First-principles data

free pair of neutral rhodium and bismuth atoms, lowest-energy state found, with respect to the isolated atoms / scalar-relativistic Hartree-Fock (remark: not checked against measurements) / pair potential V(r) at r = 0.9 Å 506.8 eV / pair potential V(r) at r = 1 Å 324.9 eV / pair potential V(r) at r = 1.1 Å 212.5 eV
free pair of neutral nitrogen and gallium atoms, lowest-energy state found, with respect to the isolated atoms / scalar-relativistic ωB97M-V (remark: not checked against measurements) / pair potential V(r) at r = 0.9 Å 49.39 eV / pair potential V(r) at r = 1 Å 29.49 eV / pair potential V(r) at r = 1.1 Å 16.93 eV / pair potential V(r) at r = 1.2 Å 9.094 eV / pair potential V(r) at r = 1.3 Å 4.344 eV / pair potential V(r) at r = 1.4 Å 1.596 eV
an isolated pair of neutral Ga and Hg atoms, lowest electronic state found, relative to the separate atoms / scalar-relativistic r2SCAN (remark: not checked against measurements) / pair potential V(r) at r = 0.35 Å 8595.4 eV / pair potential V(r) at r = 0.4 Å 5895.5 eV / pair potential V(r) at r = 0.45 Å 4168.4 eV / pair potential V(r) at r = 0.5 Å 2989.5 eV / pair potential V(r) at r = 0.6 Å 1571.5 eV / pair potential V(r) at r = 0.7 Å 880.3 eV
an isolated pair of neutral Na and Tl atoms, lowest electronic state found, relative to the separate atoms / scalar-relativistic LDA (remark: not checked against measurements; lacks spin-orbit coupling, which matters here) / pair potential V(r) at r = 1.5 Å 14.45 eV / pair potential V(r) at r = 1.6 Å 9.884 eV / pair potential V(r) at r = 1.8 Å 4.627 eV / pair potential V(r) at r = 2 Å 1.953 eV / pair potential V(r) at r = 2.2 Å 0.571 eV / pair potential V(r) at r = 2.4 Å -0.192 eV
free pair of neutral scandium and niobium atoms, lowest-energy state found, with respect to the isolated atoms / scalar-relativistic ωB97M-V (remark: not checked against measurements) / pair potential V(r) at r = 0.25 Å 9068.7 eV / pair potential V(r) at r = 0.3 Å 6009.0 eV / pair potential V(r) at r = 0.35 Å 4119.4 eV / pair potential V(r) at r = 0.4 Å 2841.9 eV / pair potential V(r) at r = 0.45 Å 2032.9 eV / pair potential V(r) at r = 0.5 Å 1498.4 eV
an isolated pair of neutral S and Os atoms, lowest electronic state found, relative to the separate atoms / scalar-relativistic r2SCAN (remark: not checked against measurements) / pair potential V(r) at r = 0.3 Å 7130.1 eV / pair potential V(r) at r = 0.35 Å 4776.0 eV / pair potential V(r) at r = 0.4 Å 3309.0 eV / pair potential V(r) at r = 0.45 Å 2336.3 eV / pair potential V(r) at r = 0.5 Å 1679.7 eV / pair potential V(r) at r = 0.6 Å 925.4 eV
free pair of neutral niobium and tellurium atoms, lowest-energy state found, with respect to the isolated atoms / scalar-relativistic PBE0 (remark: not checked against measurements) / pair potential V(r) at r = 0.8 Å 612.7 eV / pair potential V(r) at r = 0.9 Å 385.2 eV / pair potential V(r) at r = 1 Å 252.7 eV / pair potential V(r) at r = 1.1 Å 169.4 eV / pair potential V(r) at r = 1.2 Å 114.4 eV / pair potential V(r) at r = 1.3 Å 77.69 eV
free pair of neutral scandium and chromium atoms, lowest-energy state found, with respect to the isolated atoms / scalar-relativistic CCSD(T) (remark: not checked against measurements) / pair potential V(r) at r = 0.25 Å 5961.1 eV / pair potential V(r) at r = 0.3 Å 3865.5 eV / pair potential V(r) at r = 0.35 Å 2588.3 eV / pair potential V(r) at r = 0.4 Å 1800.1 eV / pair potential V(r) at r = 0.45 Å 1300.5 eV / pair potential V(r) at r = 0.5 Å 969.7 eV
free pair of neutral hydrogen and titanium atoms, lowest-energy state found, with respect to the isolated atoms / scalar-relativistic PBE0 (remark: not checked against measurements) / pair potential V(r) at r = 1.2 Å 0.385 eV / pair potential V(r) at r = 1.3 Å -0.834 eV / pair potential V(r) at r = 1.4 Å -1.634 eV
an isolated pair of neutral S and Ir atoms, lowest electronic state found, relative to the separate atoms / scalar-relativistic r2SCAN (remark: not checked against measurements; lacks spin-orbit coupling, which matters here) / pair potential V(r) at r = 1.6 Å 0.898 eV / pair potential V(r) at r = 1.8 Å -3.467 eV / pair potential V(r) at r = 2 Å -4.811 eV
free pair of neutral chromium and selenium atoms, lowest-energy state found, with respect to the isolated atoms / scalar-relativistic LDA (remark: not checked against measurements) / pair potential V(r) at r = 1.2 Å 41.27 eV / pair potential V(r) at r = 1.3 Å 24.66 eV / pair potential V(r) at r = 1.4 Å 14.02 eV / pair potential V(r) at r = 1.5 Å 7.147 eV / pair potential V(r) at r = 1.6 Å 2.746 eV / pair potential V(r) at r = 1.8 Å -1.945 eV
an isolated pair of neutral Mn atoms, lowest electronic state found, relative to the separate atoms / scalar-relativistic r2SCAN (remark: not checked against measurements) / pair potential V(r) at r = 1.8 Å 1.579 eV / pair potential V(r) at r = 2 Å 0.775 eV / pair potential V(r) at r = 2.2 Å 0.002 eV / pair potential V(r) at r = 2.4 Å -0.472 eV